Calculated properties

When the reaction HF(g) → HF(surface, split or whole) on bare TiO$_{2}$-terminated tetragonal SrTiO$_{3}$(001) after adsorption of 0.8 HF per nm² (1.21 nm² cell) is calculated with HSE06//r2SCAN+rVV10 (remark: not checked against measurements), the cumulative average reaction energy up to this coverage, starting from zero is -1.93 eV.
We ran B3LYP-D4/C-PCM with no outer waters on the aqueous [La(SO$_{4}$)(OH)(H$_{2}$O)$_{6}$] complex (distorted dodecahedral, singlet, ligand bound by 1 sulfuryl O; ligand, in any protonation state: sulfate) and found that its harmonic wavenumber of the highest-frequency mode is 3840 cm^-1.
When rhombohedral (R3m) InGaZnO$_{4}$ in which 4% of the Zn is replaced by Sn ([Sn] = 4.9×10²⁰ cm⁻³) (crystal with Ga and Zn in separate layers, periodic array of neutral dopants, at the undoped r2SCAN lattice, no spin-orbit coupling) is calculated with LAK on r2SCAN geometries (remark: the same calculation in HSE06 missed its lab check), the Drude effective mass in the c direction of the dopant-free host with the same number of electrons in rigid bands is 0.426 m_0 and the optical effective mass perpendicular to the c axis (undoped host, rigid bands, same electron concentration) is 0.412 m_0.
When the surface reaction SiH$_{3}$CH$_{3}$_ads → CH$_{3}$_ads + SiH$_{3}$_ads at the Co/Si-terminated (110) surface of CoSi$_{2}$ is calculated with r2SCAN+rVV10//rev-vdW-DF2 (remark: not checked against measurements), the ΔE$_{r}$ (each adsorbed species calculated separately) is -1.01 eV.
When the S$_\text{O}$–W$_\text{Hf}$ complex in monoclinic hafnium oxide (charge 0, spin 1, on the O site with 3 Hf at a mean 2.08 Å, about C1 symmetry, nucleus: Hf with 7 O at 2.04 to 2.26 Å, 3.35 Å from the atom with the most spin) is calculated with PBEsol on HSE06 geometries (remark: hardly checked against measurements for such a metal; the isotropic part lacks core polarization), the isotropic component of the ¹⁷⁷Hf hyperfine tensor is 6.12 MHz and the dipolar ¹⁷⁷Hf hyperfine coupling constant T (A∥ = a$_{iso}$ + 2T) is 0.25 MHz.
We ran HISS on a Pt$_\text{C}$ center in carbon (C) (space group Fd$\bar{3}$m) (net spin 0 μB at charge +2 and 1 μB at charge +1) (remark: such values missed their lab check) and found that its Franck–Condon shift d$_{FC}$ in charge state +2, from the geometry of charge state +1 is 0.30 eV, its electron–phonon coupling strength (Huang–Rhys factor) in charge state +2, from the geometry of charge state +1 is 9.9, its effective vibrational energy ħΩ of the charge +2 state along the +2/+1 configuration coordinate is 31 meV, its Franck–Condon shift d$_{FC}$ in charge state +1, from the geometry of charge state +2 is 0.30 eV, its electron–phonon coupling strength (Huang–Rhys factor) in charge state +1, from the geometry of charge state +2 is 10 and its effective vibrational energy ħΩ of the charge +1 state along the +2/+1 configuration coordinate is 30 meV.
When N on the O site near the a-SiO$_{2}$/a-InGaZnO$_{4}$ heterointerface (interface model 2) (1.5 Å into the amorphous InGaZnO4 from interface 1) is calculated with TASK (remark: one site in one model; a metastable level in HSE06; the defect moves or rebonds away from this site; an unsure charge correction; the same calculation in HSE06 missed its lab check), the ε(+3/+2) − E$_{VBM}$, a-InGaZnO$_{4}$ is 1.06 eV.
We ran r2SCAN-D4//ωB97X-D3(BJ) on the gas-phase reaction MoCl$_{4}$ + CH$_{3}$CH$_{2}$OH → Mo(CH$_{3}$CH$_{2}$O)Cl$_{3}$ + HCl (remark: the same calculation in ωB97M-V missed its lab check on activation energies; the saddle lies below the separated products) and found that its H(TS) − H(separated reactants) at 298 K on the triplet (S = 1) surface is -15.9 kJ mol⁻¹.